First-principles data

NiPdGe2 (P2_1/m), 1 + 1 superlattice by MACE-MPA-0 (machine-learned potential) → G_VRH 42.30 GPa, aggregate Young's modulus Y (VRH) 113.0 GPa, highest zone-center phonon frequency of the computed cell 232.1 1/cm
WMoSe4 (P-6m2) by rev-vdW-DF2 → G_VRH 33.21 GPa, aggregate Young's modulus Y (VRH) 80.70 GPa, C11 178.0 GPa, C12 39.38 GPa, C13 10.48 GPa, C33 45.70 GPa
GaBiSb2Se6 (P1), 1 + 1 superlattice by MACE-MPA-0 (machine-learned potential) → G_VRH 5.69 GPa, aggregate Young's modulus Y (VRH) 14.87 GPa, highest zone-center phonon frequency of the computed cell 224.8 1/cm, ν_VRH 0.306, longitudinal sound velocity vl (polycrystalline) 2.018 km/s, polycrystalline shear wave velocity 1.067 km/s
WMoS4 (P-6m2) by rVV10 → G_VRH 37.44 GPa, aggregate Young's modulus Y (VRH) 92.71 GPa, C11 216.6 GPa, C12 54.37 GPa, C13 13.05 GPa, C33 57.38 GPa
CuAuAgIn (P4/mmm), 1 + 1 superlattice by PET-MAD-S 1.6 (machine-learned potential) → G_VRH 19.41 GPa, aggregate Young's modulus Y (VRH) 54.55 GPa
Zr2Sn2S4SeTe3 (Pm), 2 + 2 superlattice by SevenNet-0 (machine-learned potential) → G_VRH 9.79 GPa, aggregate Young's modulus Y (VRH) 25.69 GPa, ν_VRH 0.312, longitudinal sound velocity vl (polycrystalline) 2.683 km/s, polycrystalline shear wave velocity 1.404 km/s, Debye temperature derived from elastic moduli 153.7 K
Ba2TiRuO6 (P4/mmm) by SevenNet-0 (machine-learned potential) → G_VRH 74.94 GPa, aggregate Young's modulus Y (VRH) 192.7 GPa, C11 225.1 GPa, C12 106.8 GPa, C13 110.5 GPa, C33 244.8 GPa
ScAlIn2N4 (P2/m), 1 + 1 superlattice by DFT-PBE → G_VRH 106.2 GPa, aggregate Young's modulus Y (VRH) 267.8 GPa, harmonic mean of the directional hole effective masses 0.465 m_0
Nb2TiMoN4 (P-3m1), 1 + 1 superlattice by MACE-MPA-0 (machine-learned potential) → G_VRH 163.8 GPa, aggregate Young's modulus Y (VRH) 425.9 GPa, C11 565.8 GPa, C12 233.3 GPa, C13 227.8 GPa, C33 701.2 GPa
Ni2Pd2SiGe3 (Pm), 1 + 1 superlattice by PET-OMat-S (machine-learned potential) → G_VRH 45.42 GPa, aggregate Young's modulus Y (VRH) 122.1 GPa, highest zone-center phonon frequency of the computed cell 346.7 1/cm, ν_VRH 0.344, longitudinal sound velocity vl (polycrystalline) 4.859 km/s, polycrystalline shear wave velocity 2.371 km/s
Fe2Pt3PdNi2 (Pmm2) by SevenNet-0 (machine-learned potential) → G_VRH 58.37 GPa, aggregate Young's modulus Y (VRH) 158.0 GPa
GaBNAs (P3m1) by SevenNet-l3i5 (machine-learned potential) → G_VRH 38.71 GPa, aggregate Young's modulus Y (VRH) 101.3 GPa, C11 137.4 GPa, C12 71.35 GPa, C13 48.21 GPa, C33 188.1 GPa
AlGaPSb (Pm), 1 + 1 superlattice by PET-OMat-S (machine-learned potential) → G_VRH 32.34 GPa, aggregate Young's modulus Y (VRH) 81.52 GPa, ν_VRH 0.260, Vickers hardness (empirical model) 4.883 GPa, longitudinal sound velocity vl (polycrystalline) 4.939 km/s, polycrystalline shear wave velocity 2.811 km/s
Ag2Se (Fm-3m) by DFT-PBEsol → G_VRH 1.38 GPa, aggregate Young's modulus Y (VRH) 4.13 GPa, C11 73.55 GPa, C12 72.72 GPa, C44 2.92 GPa, ν_VRH 0.491
PbGeC2 (P6_3mc) by PET-OMat-S (machine-learned potential) → G_VRH 82.59 GPa, aggregate Young's modulus Y (VRH) 202.3 GPa, C11 235.9 GPa, C12 72.38 GPa, C13 48.32 GPa, C33 293.4 GPa
MgZnHgTe3 (Imm2) by PET-OMAD-S (machine-learned potential) → G_VRH 13.82 GPa, aggregate Young's modulus Y (VRH) 37.23 GPa, highest zone-center phonon frequency of the computed cell 268.1 1/cm, ν_VRH 0.347, longitudinal sound velocity vl (polycrystalline) 3.181 km/s, polycrystalline shear wave velocity 1.538 km/s
InGaSb2 (P-4m2), 3 + 3 superlattice by DFT-PBE (remark: doubtful) → G_VRH 17.36 GPa, aggregate Young's modulus Y (VRH) 45.53 GPa, ν_VRH 0.312, Vickers hardness (empirical model) 2.621 GPa, longitudinal sound velocity vl (polycrystalline) 3.444 km/s, polycrystalline shear wave velocity 1.802 km/s
CdHgSSe (P222), 2 + 2 superlattice by Stillinger-Weber (force field) → G_VRH 27.96 GPa, aggregate Young's modulus Y (VRH) 72.31 GPa, ν_VRH 0.293, longitudinal sound velocity vl (polycrystalline) 3.785 km/s, polycrystalline shear wave velocity 2.048 km/s, Debye temperature derived from elastic moduli 228.5 K
half-Heusler ZrNiGe (F-43m) by PET-OMat-S (machine-learned potential) → G_VRH 76.62 GPa, aggregate Young's modulus Y (VRH) 194.2 GPa, C11 249.6 GPa, C12 83.76 GPa, C44 72.68 GPa, highest zone-center phonon frequency of the computed cell 244.8 1/cm
HgZnSeS (R3m), 1 + 1 superlattice by Stillinger-Weber (force field) → G_VRH 25.48 GPa, aggregate Young's modulus Y (VRH) 67.99 GPa, C11 100.5 GPa, C12 51.10 GPa, C13 49.21 GPa, C33 116.7 GPa
YScIn (P3m1), 2 + 2 superlattice by SevenNet-0 (machine-learned potential) → G_VRH 8.96 GPa, aggregate Young's modulus Y (VRH) 25.51 GPa, highest zone-center phonon frequency of the computed cell 147.9 1/cm, ν_VRH 0.423, longitudinal sound velocity vl (polycrystalline) 3.571 km/s, polycrystalline shear wave velocity 1.301 km/s
MgCdO2 (Cm) by MACE-MPA-0 (machine-learned potential) → G_VRH 28.48 GPa, aggregate Young's modulus Y (VRH) 77.59 GPa, highest zone-center phonon frequency of the computed cell 506.6 1/cm, ν_VRH 0.362, longitudinal sound velocity vl (polycrystalline) 5.212 km/s, polycrystalline shear wave velocity 2.422 km/s
Al3Ga3Sb2As4 (Pm), 1 + 1 superlattice by PET-OMAD-S (machine-learned potential) → G_VRH 32.84 GPa, aggregate Young's modulus Y (VRH) 83.00 GPa
Zr2MoWGe4Si4 (Pmm2), 1 + 1 superlattice by PET-OMAD-S (machine-learned potential) → G_VRH 90.14 GPa, aggregate Young's modulus Y (VRH) 225.5 GPa, ν_VRH 0.251, longitudinal sound velocity vl (polycrystalline) 5.908 km/s, polycrystalline shear wave velocity 3.407 km/s, Debye temperature derived from elastic moduli 452.5 K
WZ aluminium arsenide by DFT-PBEsol → G_VRH 37.83 GPa, aggregate Young's modulus Y (VRH) 96.65 GPa, C11 128.2 GPa, C12 50.59 GPa, C13 36.76 GPa, C33 146.5 GPa; vs experimental value: AlAs (F-43m): shear modulus = 42.4 GPa, Young's modulus = 116 GPa
KSnSb (P6_3mc) by DFT-r2SCAN → G_VRH 14.93 GPa, aggregate Young's modulus Y (VRH) 37.06 GPa, C11 49.27 GPa, C12 15.32 GPa, C13 14.08 GPa, C33 33.31 GPa
TaNbCN (P321), 1 + 1 superlattice by PET-MAD-S 1.6 (machine-learned potential) → G_VRH 156.7 GPa, aggregate Young's modulus Y (VRH) 395.8 GPa, C11 459.6 GPa, C12 217.1 GPa, C13 136.7 GPa, C33 605.5 GPa
PdPtGeSi (P2_1), 2 + 2 superlattice by MACE-MPA-0 (machine-learned potential) → G_VRH 50.47 GPa, aggregate Young's modulus Y (VRH) 135.6 GPa
Cd4SSe2Te (Pmmm) by MACE-MPA-0 (machine-learned potential) → G_VRH 23.04 GPa, aggregate Young's modulus Y (VRH) 60.19 GPa, highest zone-center phonon frequency of the computed cell 190.2 1/cm, ν_VRH 0.307, longitudinal sound velocity vl (polycrystalline) 3.547 km/s, polycrystalline shear wave velocity 1.873 km/s
TiVMo2N4 (P-6m2), 1 + 1 superlattice by PET-OMat-S (machine-learned potential) → G_VRH 198.1 GPa, aggregate Young's modulus Y (VRH) 495.9 GPa, C11 587.5 GPa, C12 196.9 GPa, C13 183.7 GPa, C33 701.4 GPa
CdZn3SeSTe2 (P3m1), 1 + 1 superlattice by PET-OMat-S+D3(BJ) (machine-learned potential) → G_VRH 16.71 GPa, aggregate Young's modulus Y (VRH) 45.17 GPa, C11 71.30 GPa, C12 38.56 GPa, C13 34.79 GPa, C33 101.6 GPa
Ge2NbSiC2Sn2 (P3m1), 1 + 1 superlattice by PET-MAD-S 1.6 (machine-learned potential) → G_VRH 39.33 GPa, aggregate Young's modulus Y (VRH) 103.2 GPa, C11 137.2 GPa, C12 42.82 GPa, C13 75.46 GPa, C33 191.7 GPa